Computed values

Within vdW-DF-cx, the (110) face of CaYIr (space group F-43m, #216) (16.6 Å thick film) is found to have an EA of 2.30 eV.
The (010) face of CuCd2GaS4 (space group Cm, #8) (9.7 Å thick film) was studied in DFT-PBEsol, where its EA equals 4.20 eV.
Within DFT (LDA), a (100) film of SrB2C2 (about 8 Å thick ({110} on the underlying tetragonal axes)) is found to have an EA of 3.84 eV.
Within DFT (LDA), a two-dimensional (2D) nanosheet of HfSSe (space group Cm, #8) (1-layer) is found to have an EA of 5.32 eV.
The (100) face of Mg2V3O8 (space group C2/m, #12) (9.8 Å thick film) was studied in HISS (remark: doubtful: this k-mesh is coarse for a metal), where its EA equals 2.33 eV.
A two-dimensional (2D) nanosheet of In2SSe2 (space group C2/m, #12) (1-layer) was studied in TM, where its EA equals 4.40 eV.
Within DFT-HSE06, the (100) face of CdAs2 (space group Pna21, #33) (10.3 Å thick film) is found to have an EA of 3.25 eV.
Within HISS+SOC, the (100) face of Na2TlPO4 (space group I-42m, #121) (14.1 Å thick film) is found to have an EA of 3.17 eV.